Simulation summary

r2SCAN+rVV10//rev-vdW-DF2 predicts that the splitting of surface-bound HCOOH into surface-bound CHOH and one O adatom on Mo(110) with C6H5C2H5 preadsorbed at an areal density of 1.7 nm⁻² (1.75 nm² cell, PhEt: ethylbenzene) (remark: the same calculation in rev-vdW-DF2 missed its lab check on clean surfaces' barriers; the search may have missed a lower arrangement of the layer; the clean surface's cell may differ in width) has a transition-state destabilisation relative to the clean surface, both energies referenced to the gas (positive = less stable) of 0.14 eV. RPBE//rev-vdW-DF2 predicts that the reaction Ru(PhEt)(chd)* → Ru(PhEt)* + chd* on Ru(0001) precovered with 7.5 NH per nm² (1.59 nm² cell, PhEt: ethylbenzene, chd: 1,3-cyclohexadiene) (remark: the clean surface's value is doubtful; DFT didn't follow the whole path; it binds differently on the clean surface) has a transition-state destabilisation relative to the clean surface, both energies referenced to the gas (positive = less stable) of 1.45 eV. r2SCAN+rVV10//rev-vdW-DF2 gives the dissociation of adsorbed O2 into 2 O adatoms on Ir(111) at an acetylacetonate coverage of 3.1 nm⁻² (1.61 nm² cell, acac: acetylacetonate) (remark: the same calculation in rev-vdW-DF2 missed its lab check on clean surfaces' barriers; the layer has a lower arrangement that the search missed; the barrier may be far too high, as the path may not begin at the reactant's lowest pose; counts from the reactant's rearranged layer; the top may be too high, as its layer is in a higher form than the reactant's; the search may have missed a lower arrangement of the layer; the clean surface's cell may differ in width) a transition-state destabilisation relative to the clean surface, both energies referenced to the gas (positive = less stable) of 0.21 eV. rev-vdW-DF2 predicts that the reaction Cu(acac)2* → Cu(acac)* + acac* on Al-terminated θ-CuAl2(001) precovered with 2.7 C2H5 per nm² (1.83 nm² cell, acac: acetylacetonate) (remark: this method missed its lab check on clean surfaces' barriers; the saddle has no imaginary mode on a rigid slab; the surface itself rearranges; the clean surface's value is doubtful; it binds differently on the clean surface) has a transition-state destabilisation relative to the clean surface, both energies referenced to the gas (positive = less stable) of 0.07 eV. optB88-vdW//rev-vdW-DF2 predicts that the reaction Si2H6* → SiH3SiH2* + H* on Si-terminated tetragonal MoSi2(112) precovered with 4.0 N(CH3)2 per nm² (surface cell area 1.24 nm²) (remark: the same calculation in rev-vdW-DF2 missed its lab check on clean surfaces' barriers; the barrier may be too high, as the path starts above the reactants' lowest state; the saddle is mainly another motion than the bond's breaking; it binds differently on the clean surface) has a transition-state destabilisation relative to the clean surface, both energies referenced to the gas (positive = less stable) of 0.60 eV. rev-vdW-DF2 gives the reaction Rh(CH2CHCH2)3* + O* → Rh(CH2CHCH2)2(CH2CHCH)* + OH* on Rh(111) precovered with 5.1 O per nm² (1.57 nm² cell) (remark: this method missed its lab check on clean surfaces' barriers; the clean surface's cell may differ in width) a transition-state destabilisation relative to the clean surface, both energies referenced to the gas (positive = less stable) of 0.43 eV. optB88-vdW//rev-vdW-DF2 gives the reaction H2* → 2 H* on Ni/Si-terminated NiSi(111) precovered with 2.6 Si per nm² (surface cell area 1.16 nm²) (remark: the same calculation in rev-vdW-DF2 missed its lab check on clean surfaces' barriers; it binds differently on the clean surface) a transition-state destabilisation relative to the clean surface, both energies referenced to the gas (positive = less stable) of 0.33 eV. RPBE//rev-vdW-DF2 predicts that Al(C2H5)3* → Al(C2H5)2* + C2H5* on O-precovered, Al-terminated RuAl(100) (15.8 O/nm²) (surface cell area 1.07 nm²) (remark: the surface itself rearranges; may include a further rebuilding of the surface; it binds differently on the clean surface) has a transition-state destabilisation relative to the clean surface, both energies referenced to the gas (positive = less stable) of -1.06 eV. r2SCAN+rVV10//rev-vdW-DF2 predicts that bond scission in Si3H8* yielding SiH3SiHSiH3* + H* on TiSi2(111) (Strukturbericht C54, Si-terminated, 8.8 preadsorbed Si* per nm²) (surface cell area 1.36 nm²) (remark: the same calculation in rev-vdW-DF2 missed its lab check on clean surfaces' barriers; the clean surface was searched harder than the layer; it binds differently on the clean surface; the clean surface's value is doubtful) has a transition-state destabilisation relative to the clean surface, both energies referenced to the gas (positive = less stable) of 1.10 eV. optB88-vdW//rev-vdW-DF2 gives the reaction NiCl* → Ni* + Cl* on Al/Ni-terminated NiAl(110) precovered with 6.4 CH per nm² (0.94 nm² cell) (remark: the same calculation in rev-vdW-DF2 missed its lab check on clean surfaces' barriers; the layer has a lower arrangement that the search missed; counts from the reactant's rearranged layer) a transition-state destabilisation relative to the clean surface, both energies referenced to the gas (positive = less stable) of -0.17 eV. RPBE//rev-vdW-DF2 gives the reaction SiH3Cl* → SiH2Cl* + H* on Si-terminated CoSi2(111) precovered with 5.4 SiCl per nm² (1.12 nm² cell) (remark: DFT didn't follow the whole path; the clean surface's value is doubtful) a transition-state destabilisation relative to the clean surface, both energies referenced to the gas (positive = less stable) of 0.58 eV.